Simulation summary

* the 180° domain wall on (010) in polar orthorhombic (Pca21) HfO2, with the tetragonal pattern reversed and the polar layers in register, which is locally Pbca, at -3% biaxial strain across the polar axis: HSE06 on r2SCAN+rVV10 geometries (remark: not checked against measurements) domain wall formation energy per unit area -80.2 mJ/m², domain-wall migration barrier for a one-step shift of the whole wall, with O staying in its cation tetrahedron 427.0 mJ/m²
* (101̄0) 180° domain wall in wurtzite Al₀.₆₆₇Mg₀.₁₆₇Si₀.₁₆₇N, zigzag inversion domain boundary (IDB*), single random configuration of 216 sites: r2SCAN+rVV10 (remark: not checked against measurements) domain wall formation energy per unit area 223 mJ/m², average activation energy per unit wall area for moving a flat domain wall by one step 602 mJ/m²
* (112̄0) 180° domain wall in wurtzite MgS, armchair inversion domain wall, biaxial strain of -3% normal to the polar axis: LDA on r2SCAN+rVV10 geometries (remark: not checked against measurements) domain wall formation energy per unit area 134.4 mJ/m², domain-wall motion barrier per unit wall area 142.8 mJ/m²
* (101̄0) 180° domain wall in wurtzite Ga₀.₉₁₇B₀.₀₈₃N, zigzag inversion domain boundary (IDB*), single random configuration of 216 sites: PBEsol on r2SCAN+rVV10 geometries (remark: not checked against measurements) domain wall formation energy per unit area 320 mJ/m², average activation energy per unit wall area for moving a flat domain wall by one step 526 mJ/m²
* the 180° domain wall on (010) in polar orthorhombic (Pca21) Hf0.5Zr0.5O2, with the tetragonal pattern kept and the polar layers in register, cations ordered in planes that alternate along c: LDA on r2SCAN+rVV10 geometries (remark: not checked against measurements) domain wall formation energy per unit area 397.3 mJ/m², domain-wall migration barrier for a one-step shift of the whole wall, with O staying in its cation tetrahedron 23.6 mJ/m²
* (112̄0) 180° domain wall in wurtzite Al₀.₉₁₇Mg₀.₀₄₂Hf₀.₀₄₂N, {11-20} inversion domain boundary, 240 sites, one random draw of the alloy disorder: r2SCAN on r2SCAN+rVV10 geometries (remark: not checked against measurements) domain wall formation energy per unit area 260 mJ/m², average activation energy per unit wall area for moving a flat domain wall by one step 290 mJ/m²
* the 180° domain wall on (31-40) in wurtzite ZnS, an IDB* with a kink every 3½ cells, whose step moves those kinks, at -2% biaxial strain across the polar axis: DFT-PBEsol (remark: not checked against measurements) domain wall formation energy per unit area 203.5 mJ/m², domain-wall motion barrier per unit wall area 77.7 mJ/m², change in polarization across the domain wall 136.3 μC/cm2
* the 180° domain wall on (21-30) in wurtzite BN, an IDB* with a kink every 2½ cells, whose step moves those kinks, at -2% biaxial strain across the polar axis: HSE06 on r2SCAN+rVV10 geometries (remark: not checked against measurements) domain wall formation energy per unit area 1020.6 mJ/m², domain-wall motion barrier per unit wall area 691.3 mJ/m²
* the 180° domain wall on (31-40) in wurtzite CdS, an IDB* with a kink every 3½ cells, whose step moves those kinks, at +3% biaxial strain across the polar axis: LDA on r2SCAN+rVV10 geometries (remark: not checked against measurements) domain wall formation energy per unit area 106 mJ/m², domain-wall motion barrier per unit wall area 38.0 mJ/m²
* (101̄0) 180° domain wall in wurtzite InN, zigzag IDB*, +2% biaxial strain in the c-plane: LDA on r2SCAN+rVV10 geometries (remark: not checked against measurements; one structure has almost no gap) domain wall formation energy per unit area 200.7 mJ/m², domain-wall motion barrier per unit wall area 295.8 mJ/m²
* the 180° domain wall on (31-40) in wurtzite AlP, an IDB* with a kink every 3½ cells, whose step moves those kinks: r2SCAN+rVV10 (remark: not checked against measurements) domain wall formation energy per unit area 238.9 mJ/m², domain-wall motion barrier per unit wall area 120.9 mJ/m², activationless field for motion of the whole domain wall at 0 K 32 MV/cm, change in polarization across the domain wall 184.6 μC/cm2
* the 180° domain wall on (010) in polar orthorhombic (Pca21) Hf0.964Y0.018Nb0.018O2, with the tetragonal pattern reversed and the polar layers in register, which is locally Pbca, one random arrangement of 168 sites: LDA on r2SCAN+rVV10 geometries (remark: not checked against measurements) domain wall formation energy per unit area -34 mJ/m²